Calculated properties

Compound, Space group, Case, Method, Remark, Result
amorphous Ir45Ta55 with one added Mo atom, -, "relaxed from the largest voids, mean over sites", RPBE on r2SCAN geometries, the same calculation in r2SCAN missed its lab check; a learned potential made the glass; single hops understate the barrier to diffusion, smallest single-jump activation barrier 1.46 eV
nitrogen on the oxygen site with added hydrogen near the interface of a-HfO2 on a-InGaZn4O7, -, 6.7 Å into the amorphous InGaZn4O7 from interface 1, HSE06, one site in one model; includes a wider rearrangement of the stack; the passivant doesn't stay bonded at the defect; its depth differs with its charge; not checked against measurements, "binding energy Eb referenced to an isolated H atom, positive for a bound state, with the defect charge unchanged at +3 4.10 eV; binding energy Eb referenced to an isolated H atom, positive for a bound state, with the defect charge unchanged at +2 3.84 eV; Eb(H) at EF = EV of a-InGaZn4O7 (vs. free H atom, Eb > 0 means bound) 5.30 eV; binding energy of H relative to a free H atom (positive if bound), Fermi level at midgap of amorphous InGaZn4O7 4.10 eV"
low-density a-InGaZnO4 model with ρ = 5.53 g·cm⁻³, -, "Zn atom (bonded to 4 O; 2.48 Å from the defect) at interstitial H (charge +1; as a hydroxyl; nearest metals Zn at 2.4 Å, Zn at 2.5 Å, Zn at 2.7 Å, In at 3.1 Å and Ga at 3.4 Å)", LAK on r2SCAN geometries, such values missed their lab check; a learned potential made the glass; includes a lasting rearrangement of the glass, QCC C_Q for Zn-67 17.6 MHz
a-InGaO (In:Ga = 3:1), -, "In atom (bonded to 5 O at 2.08 to 2.17 Å), defect-free, quenched sample 4", LAK on r2SCAN geometries, "such values missed their lab check, which had only other elements; a learned potential made the glass", nuclear quadrupole interaction constant C_Q(¹¹⁵In) 186 MHz
GaSb, F-43m, "carbon replacing gallium at the intrinsic stacking fault on the (111) plane, charge +1", PBEsol on r2SCAN geometries, not checked against measurements, "dopant segregation energy at the site closest to the fault plane, taken from the side of the polar fault with the lower dopant energy, negative values meaning segregation is favored -0.003 eV; dopant segregation energy at the most favorable site near the fault, taken from the side of the polar fault with the lower dopant energy, negative values meaning segregation is favored -0.007 eV"
Ti(CH3)2(NH3)Cp2 adsorbed on N/Ti-terminated TiN(100), -, -, rev-vdW-DF2, -, net adsorbate charge (Bader partitioning of the electron density) -0.39 e; adsorption-induced work function shift Δφ for a surface area of 1.34 nm² per adsorbate -0.39 eV; highest unscaled harmonic adsorbate frequency ω_max 3468 cm⁻¹
NH3 adsorbate on Ru(10-15), -, -, detailed balance with unit sticking on optB88-vdW//rev-vdW-DF2, the same calculation in rev-vdW-DF2 missed its lab check on binding energies, log10 k_des (s⁻¹) at 200 °C 1.9; log10 k_des (s⁻¹) at 300 °C 4.1; log10 k_des (s⁻¹) at 400 °C 5.7
[In(C2HO4)(H2O)6]²⁺ complex in water, -, "pentagonal bipyramidal, singlet, ligand bound by 1 carboxyl O, protonated at carboxyl O; ligand, in any protonation state: oxalate", B3LYP-D4/C-PCM with no outer waters, -, d(In–O_carboxyl) 2.233 angstrom; shortest In–Ow bond distance 2.183 angstrom; longest In–O(aqua) distance 2.307 angstrom
the aqueous cleavage of the Si-F bond of Si(OSiH3)3-F (a cluster model of fluorinated SiO2) by H3PO4, -, "3 further explicit waters, etchant at 1 mol/L, associative path", LC-ωPBE-D3(BJ)/SMD//B3LYP-D4, "this method missed its lab check; in ωB97M-V/SMD it lies below a neighboring minimum, so is no barrier from that side", "relative Gibbs energy of TS1 (Si-O formation, 25 °C, separated reactants taken as zero) 47.6 kJ/mol"
O interstitial in an o-phase Hf0.5Zr0.5O2 MIM capacitor (W(001) electrodes), -, "1.9 Å from the electrode's outer plane at interface 1, 7.5×10¹³ per cm²", LAK, one site in one model; far spins add noise; not checked against measurements, "formation energy at the metal gate Fermi level, chemical potential from O2 molecules -4.76 eV"
solid Zn2(C7H14NS2)4 (C7H14NS2 has SMILES CCCCCCNC(=S)[S-]), -, "molecular crystal, space group P-1, 1 formula unit per primitive cell", rev-vdW-DF2, -, volumetric mass density 1.493 g cm⁻³
elementary step BH2N(C(CH3)(NCH3))(CH3)* → BH2* + Me-amd* on the (111) surface of nickel, -, "Me-amd: N,N'-dimethylacetamidinate", rev-vdW-DF2, not checked against measurements, "surface reaction energy ΔE, each adsorbate in its own cell 0.61 eV"